r2SCAN molecular dynamics run on TiN (100) (bare starting surface, added fluorine coverage 1.4 nm⁻²), recoil ejection of F from the surface, outermost F atom with 1 F-Ti bond to the surface, 6.416 eV recoil along the outward surface normal, 0.71 nm² cell, 0 K, single trajectory (remark: the fragment may still share charge with the slab where its flight was stopped) finished: F kinetic energy perpendicular to the surface at 6.9 fs = 5.25 eV, F kinetic energy perpendicular to the surface at 14.78 fs = 3.90 eV, F kinetic energy perpendicular to the surface at 22.28 fs = 3.10 eV, F kinetic energy perpendicular to the surface at 32.41 fs = 2.46 eV, F kinetic energy perpendicular to the surface at 43.48 fs = 2.26 eV
r2SCAN molecular dynamics run on fluorinated α-Al2O3(1-102), with 8.2 terminal F and 8.2 bridging F per nm², recoil ejection of F from the surface, kick along the outward normal to the F atom, which has 1 F-Al bond to the surface and lies 0.01 Å below the highest atom, 1.22 nm² cell at 0 K, one trajectory after a recoil of 8.636 eV finished: F kinetic energy perpendicular to the surface at 6 fs = 6.66 eV, F kinetic energy perpendicular to the surface at 13.19 fs = 4.25 eV, F kinetic energy perpendicular to the surface at 20.64 fs = 2.69 eV, F kinetic energy perpendicular to the surface at 32 fs = 1.62 eV, F kinetic energy perpendicular to the surface at 46.33 fs = 1.05 eV, F kinetic energy perpendicular to the surface at 63.42 fs = 0.79 eV